Formula  Space group  Case  Functional  Remark  Result  experiment
platinum nickel silicide (PtNiSi2)  Pmn21  -  MACE-MPA-0 (machine-learned potential)  -  volume 14 Å³ per atom  -
LiNiSSe  P3m1  -  PBE+rVV10L  -  density of states within about 0.2 eV of the Fermi level 0.651 states/eV per atom  -
WGeSi (110)  P4/mmm  9.2 Å film  GGA-PBEsol  -  mean distance to the nearest neighbour 2.549 Å; distance between the film's outermost nuclei 7.277 Å; shortest distance between two atoms 2.465 Å  -
Mg3Cu5 intermetallic  Amm2  (010) facet, 6.0 Å film  GGA-PBE  doubtful: it includes the strain energy of another functional's geometry  surface energy 1.2 J/m²  -
trigonal selenium  P3221  bromine at a substitutional site, 1 in 27  GGA-PBEsol  doubtful: it includes the strain energy of another functional's geometry  substitution energy 0.2 eV  -
AlIn3 intermetallic  Pm-3m  -  GGA-PBEsol  -  volume 24 Å³ per atom  -
B1 aluminum nitride (110)  -  10.0 Å film  GGA-PBEsol  -  ionization potential 4.6 eV  AlN (P63mc): ionisation energy 9.5 eV (air-exposed epitaxial film, unchanged after sputter and anneal, synchrotron ARUPS)
Ti2AlN MAX phase  -  zinc-for-aluminum substitution, 25% Zn  GGA-PBEsol  -  density of states within about 0.4 eV of the Fermi level 0.446 states/eV per atom  -
chalcopyrite CuAlSe2  I-42d  (110) surface, 4.0 Å film  r²SCAN0  -  calculated smallest direct gap 4.546 eV  bulk CuAlSe2 (chalcopyrite, I-42d): band gap 2.67 eV
Ta2AsP (100)  Imm2  5.0 Å film  DFT-LDA  -  calculated band gap 0.0 eV  -
palladium nickel silicide (PdNiSi2)  Pmc21  -  GGA-PBE  -  energy of formation -0.5 eV per atom  -
titanium vanadium silicide (TiVSi4)  Amm2  -  PET-OMAD-S (machine-learned potential)  -  energy of formation -0.5 eV per atom  -